Calculated properties

Crystal, Case, Functional, Remark, Result
Sb on the Si site at the coincidence interface between B20 CoSi(001) and Ti-terminated TiN(111), "one solute atom per 1.15 nm², matched at 6:15 surface cells, rotated by 0°, TiN strained by 1.5% and -2.4%", DFT (PBEsol), "not checked against measurements; an idealized interface, with no sites tried inside the TiN; the interface was relaxed in a higher electronic state", segregation energy from a substitutional site in bulk CoSi (negative if bound) (most stable site) -1.41 eV
S on the Si sublattice at the coincidence-site interface of B20 CoSi(001) and O-terminated α-quartz SiO2(0001), "substituting on the most compressed Si site, one solute atom per 1.54 nm², matched at 8:7 surface cells, rotated by 0°, SiO2 strained by 2.9% and 1.8%", r2SCAN meta-GGA, "not checked against measurements; an idealized interface, with no sites tried inside the SiO2; the partner has distorted; the host has moments that may be an artifact; the interface was relaxed in a higher electronic state", segregation energy from a substitutional site in bulk CoSi (negative if bound) -0.76 eV
S substituting for Si at the coincidence interface of B20 CoSi(001) with Ta-terminated WC-type TaN(0001), "substituting on the most compressed Si site, one solute atom per 1.54 nm², matched at 8:21 surface cells, rotated by 0°, TaN strained by -0.5% and -1.5%", r2SCAN meta-GGA, "not checked against measurements; an idealized interface, with no sites tried inside the TaN; the host has moments that may be an artifact; the interface was relaxed in a higher electronic state", segregation energy from a substitutional site in bulk CoSi (negative if bound) -0.57 eV